DFT results

PET-OMAD-S (machine-learned potential) predicts that MgSnSb2 [I-42d] has a bulk modulus of 43 GPa. r²SCAN predicts that InGa3P4 [P3m1] (on the lattice of InGa3As4) has a mean distance to the nearest neighbour of 2.474 Å and a mean distance from the P site to its 4 nearest neighbours of 2.504 Å. PBEsol predicts that MgCd3O4 [P-43m] (+1.5% uniaxial strain along [110]) has an energy relative to the unstrained cell of 0.619 meV/atom and a uniaxial stress, positive in tension of 0.876 GPa. PET-MAD-S 1.6 (machine-learned potential) gives K2NaInF6 [#225] a highest zone-centre vibration of the computed cell of 536.0 cm⁻¹. r²SCAN predicts that AlGa3P2N2 [#139] has a volume of 13.1 Å³/atom. HISS predicts that rubidium hexafluorotantalate(V) [#225] has a theoretical smallest direct gap of 9.896 eV. r²SCAN gives BaIr2Cu [#160] a lowest optical phonon at the zone centre (negative if imaginary) of 48.61 cm⁻¹. PBEsol+DMFT predicts that RuIrAu2 [#119] (remark: doubtful: differences from other cells or methods may come from unequal k-meshes, smearings or other settings) has a mass enhancement of the quasiparticles of 1.203. LDA predicts that Mg3CdS4 [#215] (-0.75% strain applied along the [001] axis) has an energy relative to the unstrained cell of 0.122 meV/atom and a uniaxial stress, positive in tension of -0.228 GPa. PBEsol predicts that Cd2GeS4 [#82] has a theoretical smallest direct gap of 1.659 eV. r²SCAN gives HfPdGeSi [#31] a lattice constant a of 3.634 Å, a lattice constant b of 5.758 Å, a lattice constant c of 6.630 Å, a density of 9.230 g/cm³ and a mean distance to the nearest neighbour of 2.631 Å. r2SCAN+SOC gives WPt5 [#189] (+1% strain applied along the [1-100] axis) a density of states within about 0.2 eV of the Fermi level of 0.992 states/eV per atom, an energy relative to the unstrained cell of 1.225 meV/atom and a uniaxial stress, positive in tension of 2.538 GPa. PBEsol gives Mg3PCl3 [#221] (remark: without LO-TO splitting) a top optical phonon of 334 cm-1. PBEsol+DMFT gives CrMoNi8 [P4/m] a theoretical band gap of 0.00 eV. r²SCAN predicts that In3AlN3As [#8] has a volume of 16.6 Å³/atom. PET-OMat-S (machine-learned potential) gives CsRb2As [#225] an energy of formation of -0.22 eV/atom. rSCAN gives ZrGa2Al3 [#115] a density of states within about 0.4 eV of the Fermi level of 0.366 states/eV per atom. LDA gives NaNbS2 [#187] an energy of formation of -1.43 eV/atom. r²SCAN predicts that ScPbIO6 [P312] has a lowest optical phonon at the zone centre (negative if imaginary) of 73.14 cm⁻¹. r²SCAN gives Na4KH5 [R-3m] a hole mass (harmonic mean over directions) of 1.934 m_e. HSE06 predicts that YScPdPt [#38] (in the YScPdCu lattice) has a density of states within about 0.2 eV of the Fermi level of 0.516 states/eV per atom and a mean Fermi velocity of 5.108 10⁵ m/s. r2SCAN+SOC gives In2Ga2NSb3 [#156] (shear strain of +1.2% between the [11-20] and [0001] directions) a theoretical band gap of 0.00 eV. r²SCAN predicts that InGa [P4/mmm] has an energy of formation of 0.11 eV/atom. PET-OMat-S+D3(BJ) (machine-learned potential) gives Cd5S2Se2Te [#160] a lowest optical phonon at the zone centre (negative if imaginary) of 18.28 cm⁻¹, a mean lattice thermal conductivity at 300 K of 2.047 W/(m K), a lattice thermal conductivity across the c axis at 300 K of 2.317 W/(m K), a lattice thermal conductivity along the c axis at 300 K of 1.507 W/(m K) and a mean lattice thermal conductivity at 300 K with a single isotope of each element of 2.074 W/(m K). r²SCAN gives Ba3SrSbBr5 [#44] (remark: doubtful: two programs disagree under PBEsol) a lattice constant c of 8.900 Å. r²SCAN gives CsNa2RhCl6 [#148] (remark: doubtful) a hole mass (harmonic mean over directions) of 4.248 m_e. PBEsol gives AuCd-type NbPt (+1.6% strain applied along the [001] axis) (remark: without LO-TO splitting) a top optical phonon of 212 cm-1. N12 gives Pb3Sn2S3Se2 [#160] (P = 2 GPa) (remark: without LO-TO splitting) a top optical phonon of 227 cm-1. LDA predicts that Ga8P7As [#160] (in the Al8P7As lattice) has a theoretical band gap of 1.25 eV. r²SCAN predicts that Ag2ScInS4 [#82] (shear strain of +3.6% between the [001] and [100] directions) has an energy relative to the unstrained cell of 1.571 meV/atom and a shear stress of 0.577 GPa. r²SCAN gives BaSr2In4O9 [#155] (remark: without LO-TO splitting) a top optical phonon of 674 cm-1. PET-MAD-S 1.6 (machine-learned potential) gives Mg2Zn2S3Te [#156] a lowest optical phonon at the zone centre (negative if imaginary) of 40.20 cm⁻¹.